Within r²SCAN-D4/SMD//B3LYP-D4, the aqueous cleavage of the Si-O bond of Si(OSiH3)F2-OSiH3 (a cluster model of SiO2) by HF with acetic acid (3 further explicit waters, etchant at 1 mol/L, its parts already together, associative path) (remark: this method missed its lab check) is found to have a product-complex free energy at 25 °C, referenced to the free reactants of 24.0 kJ/mol. Within HSE06 hybrid DFT, Ca on Zr's site next to interstitial H in monoclinic ZrO2 (P21/c) (in its lowest form at each charge) (remark: the pair may not be bound; not checked against measurements) is found to have a trap level Et − Ev (1−/3−) of 4.50 eV, a pressure dependence of the (-1/-3) level above EV, d(ET − EV)/dP of 9 meV/GPa and a pressure coefficient of the (-1/-3) transition level relative to the conduction band, as depth below the CBM of -13 meV/GPa. Within RPBE//rev-vdW-DF2, the reaction TaCp(NH)* → Ta(Cp)* + NH* on N-terminated ε-TaN(10-11) (remark: no saddle was found on the path) is found to have a top of the proposed energy profile, referenced to the adsorbed reactant of 0.41 eV. Within r2SCAN meta-GGA, H interstitial in amorphous In-Sn-O (In:Sn = 1:1) (charge state -1, H forms a hydroxyl on an O with two Sn neighbours (2.07, 2.10 Å), nearest other O 1.59 Å from H) (remark: a learned potential made the glass; this method's wavenumbers just missed their lab check) is found to have a harmonic wavenumber of the O–H stretching mode of 2799 cm⁻¹, an O-H bond length of 1.012 Å and a net atomic charge of H from Bader analysis of 0.65 e. Within DD-r²SCAN, a complex of oxygen-site sulfur and an oxygen vacancy in monoclinic HfO₂ (O sites with 3 Hf ligands, mean bond length 2.08 Å, and 3 Hf ligands, mean bond length 2.08 Å, net spin moment 0 μB when the charge is +2 and 1 μB when it is +1, metastable geometry at charge +1) (remark: it has rearranged away from the named sites; such values missed their lab check) is found to have a reorganization energy in charge state +2, from the optimized geometry of charge state +1 of 1.24 eV, a Huang–Rhys factor in charge state +2, starting from the geometry of charge state +1 of 48, an effective phonon energy at charge +2, +2/+1 configuration coordinate of 21 meV, a reorganization energy in charge state +1, from the optimized geometry of charge state +2 of 1.04 eV, a Huang–Rhys factor in charge state +1, starting from the geometry of charge state +2 of 40 and an effective phonon energy at charge +1, +2/+1 configuration coordinate of 21 meV. A C atom (bonded to 3 H and Si; one of 6 alike) of intact adsorbed SiMe3(NHSiMe3) on bare Pnma-NiSi(010) (shortest cell edge along b) (coverage 0.44 × 10¹⁴ cm⁻²) was studied in RPBE ΔSCF on r²SCAN+rVV10 geometries (remark: not checked against measurements; the thin slab distorts; the surface is metastable, as it has a lower form; at best metastable, as a reacted form is lower), where its core-level C 1s binding-energy shift (relative to C bonded to 3 H and Si in gaseous SiMe3(NHSiMe3), after adding the adsorbate-free surface's work function) equals -0.91 eV. An O atom (neighbours Zn at 1.94 Å (which has 4 O), Zn at 1.98 Å (5 O), In at 2.11 Å (5 O), In at 2.21 Å (6 O)) in amorphous oxide of In and Zn in the atomic ratio 1:1 (sample 6, generated by quenching, no defect introduced, smeared by 1 eV, energy axis anchored to the peak position measured for ZnO) was studied in r²SCAN with a full core hole (remark: not checked against measurements; a learned potential made the glass), where its oxygen K-edge photoabsorption cross section at peak 1 of 3 equals 1.15 Mb, its maximum cross-section σ_max of O K-edge absorption peak 2 of 3 equals 0.86 Mb and its peak absorption cross section σ_peak at the oxygen K edge (3rd peak out of 3) equals 0.41 Mb. Within r²SCAN with HSE06 band edges, aluminum-site beryllium in Al₃N₄Y (Cm) (chemically ordered alloy, 2a site, 4 N neighbors, mean bond length 1.92 Å) (remark: such peaks were too low in GaN; this method missed its lab check on levels) is found to have a PL peak position for radiative electron capture by the 0 charge state of 1.77 eV. An O atom (bonded to 1 N at 1.50 Å and 2 Si at 1.71 to 1.77 Å; bonded to the added N; 1.4 Å into the amorphous SiO2 from the interface) at an O vacancy with added N (charge +1; 1.6 Å into the amorphous SiO2 from the interface) in a stack of amorphous SiO2 on amorphous InGaZnO4 (model 2) was studied in r²SCAN ΔSCF on HSE06 geometries (remark: atoms' shifts narrowly missed their lab check; one small model of the interface; includes this model's interface dipole), where its O 1s BE shift (reference: mean peak position inside the amorphous InGaZnO₄, defect absent) equals 4.09 eV. Within HSE06-D3(BJ)//r²SCAN+rVV10, the reaction H2O(g) + H* → OH* + H2(g) (exchange with a surface group; the molecule's H atom bonds to the surface group's H atom, and the rest of the molecule stays on the surface) at a surface Al atom on H-covered AlN(0001) (H on three top atoms in four, 1.00 nm² cell) (remark: not checked against measurements; a higher saddle may lie on the way; the saddle covers only a later part of the step; the saddle may be that of another motion) is found to have a surface reaction barrier from the adsorbed reactant, E_act of 0.53 eV and a ΔETS with reactants at infinite separation as reference of -1.59 eV. Within rev-vdW-DF2//r²SCAN+rVV10, the reaction 1/2 N2(g) → N(surface) on initially bare Rh(111), after adsorbing 16.1 N per nm² (0.75 nm² cell) (remark: r2SCAN+rVV10 missed its lab check; a rebuilt layer, which a real surface needn't reach; r2SCAN+rVV10's magnetism here may be an artefact) is found to have an average reaction energy from zero to this coverage of 0.44 eV and an average ΔE of reaction over the coverage range from 12.1 per nm² to the present coverage of 0.77 eV. A complex of gallium-site iron and an interstitial beryllium atom in GaN (charge +1, spin 2, about Cs symmetry, nucleus: Ga with 4 N at 1.92 to 1.96 Å, 3.15 Å from the atom with the most spin, mean of 2 alike) was studied in HSE06 hybrid DFT, where its e²qQ/h for ⁶⁹Ga equals 7.19 MHz, its asymmetry parameter η equals 0.76, its Voronoi spin population of the atom equals 0.009 electrons, its local s-channel spin population (PAW-sphere projection) equals 0.002 electrons, its p contribution to the site's PAW-sphere spin magnetisation equals 0.005 electrons and its d-orbital spin population in the atom's PAW sphere equals 0.003 electrons. The etch step (*Ge)SiH(OH)2 + HCl(g) → *GeH + SiHCl(OH)2(g) (HCl breaking the last Si-Ge back bond) on Ge(111), with one H on each top Ge atom (1.25 nm² cell) was studied in transition-state theory on r²SCAN+rVV10 (remark: this method missed its lab check on barriers), where its base-10 logarithm of the reaction rate in s⁻¹ per unoccupied site, starting from the gaseous reactant at 1 Torr and 25 °C equals -11.5, its base-10 logarithm of the reaction rate in s⁻¹ per unoccupied site, starting from the gaseous reactant at 1 Torr and 250 °C equals -5.7, its base-10 logarithm of the reaction rate in s⁻¹ per unoccupied site, starting from the gaseous reactant at 1 Torr and 600 °C equals -2.5, its log10 k (k in s⁻¹, reaction from the adsorbed state, 25 °C) equals -6.6, its log10 k (k in s⁻¹, reaction from the adsorbed state, 250 °C) equals 1.3 and its log10 k (k in s⁻¹, reaction from the adsorbed state, 600 °C) equals 5.5. the saddle point for cleavage of the Cd-Se bond of the Cd(OH)(H₂O)₂-SeH model cluster of CdSe by H2O, in aqueous solution (3 further explicit waters, in pure water, hydrolysis; at this point: Cd-Se breaks) was studied in B3LYP-D4/C-PCM, where its Cd–Se distance to the leaving group equals 3.540 Å and its imag. freq. (abs. value) equals 47 cm⁻¹. Indium-site rhenium in InP (total magnetization (μB): 2 for q = +2, 1 for q = +1) was studied in r2SCAN meta-GGA (remark: from an extrapolated curve; such barriers missed their lab check, and real ones can be far lower), where its classical electron trapping barrier from configuration-coordinate potential energy curves, defect charge +2 before capture equals 1.68 eV. A complex of gallium-site boron and gallium-site magnesium in AsGa (charge -1, Cs symmetry, local vibrational mode: the 6th highest of 6) was studied in r2SCAN meta-GGA, where its harmonic wavenumber equals 319 cm⁻¹ and its harmonic frequency with ²⁶Mg replacing ²⁴Mg at the defect's Mg site equals 310 cm⁻¹. Within r²SCAN-D4/SMD//B3LYP-D4, aqueous acid attack by H₃O⁺ on cluster-modeled SiO₂ (Si(OH)F₂-OSiH₃) with hydrolytic Si-O bond rupture (4 additional explicit water molecules, 1 M etchant, associative mechanism) (remark: this method missed its lab check; the change with temperature is unreliable; probably too high, as the hydronium must stay beside the bond) is found to have a base-10 logarithm of the per-bond Eyring rate in s⁻¹ at 80 °C and an etchant concentration of 1 mol L⁻¹ of 2.7 and a base-10 logarithm of the per-bond Eyring rate in s⁻¹ at 160 °C and an etchant concentration of 1 mol L⁻¹ of 2.7. Within HSE06 hybrid DFT, vacant Al site near the boundary between Al₂O₃ and Al₀.₂₅Ga₀.₇₅N(0001) (Al₀.₂₅Ga₀.₇₅N side of interface 1, the Ga-face (0001) of Al₀.₂₅Ga₀.₇₅N facing Al₂O₃, 6.0 Å in, 4 N neighbours) (remark: one site in one model; this method missed its lab check) is found to have an isotropic N-14 hyperfine coupling constant of the atom with the largest spin density, charge state 0 of 11.6 MHz. Within PBEsol on HSE06 geometries, a complex of silicon-site beryllium and carbon-site fluorine in 4H-CSi (4H polytype, charge 0, spin 1/2, on the hexagonal site of Si and the quasi-cubic site of C, about C1 symmetry, nucleus: Si with 3 C at 1.83 to 1.85 Å and 1 F at 1.85 Å, 3.45 Å from the atom with the most spin) (remark: this charge is never the stable one) is found to have a Voronoi spin population of the atom of 0.046 electrons. Within RPBE//rev-vdW-DF2, H2O2 adsorbed on Ir(111) precovered with 7.8 CO per nm² (1.03 nm² cell) (remark: the same calculation in rev-vdW-DF2 missed its lab check on clean surfaces) is found to have an E_ads (negative if bound) of 0.51 eV. a Si dangling bond (backed by two Si and one O) near the interface of SiO2 on Si(001) under 1.5% biaxial compression (0.7 Å into the Si from interface 2, total charge 0, reaction: Si• + H2 → Si-H + H) was studied in RPBE (remark: one path at one site in one model; the same calculation in HSE06 missed its lab check), where its reaction energy referenced to isolated reactants, with the products fully separated equals 1.48 eV. a single Pt adatom on monolayer MoS₂ under 3% of biaxial tension was studied in rev-vdW-DF2 (remark: the same calculation in r2SCAN+rVV10 missed its lab check on barriers), where its lowest hopping diffusion barrier equals 0.650 eV. An N atom (in NH2; bonded to 2 H, and to 2 Al of the surface) of the adsorbed product of the step NH3 → NH2* + H* (NH3 dissociates at a bond to H) on bare (111)-oriented aluminum surface (coverage 0.91 × 10¹⁴ cm⁻²) was studied in r²SCAN+rVV10 (remark: the product may have lower forms), where its d(N–H) equals 1.02 Å, its N–Al(surf) bond length equals 1.99 Å and its vertical offset Δz from the highest non-H atom of the pre-adsorption surface equals 1.5 Å. Within r²SCAN+rVV10//rev-vdW-DF2, the elementary step NH₂* → NH* + H* on the Si-terminated (210) surface of HfSi (cell with b < c < a) (remark: the same calculation in rev-vdW-DF2 missed its lab check) is found to have an activation energy from the adsorbed reactant of 1.03 eV.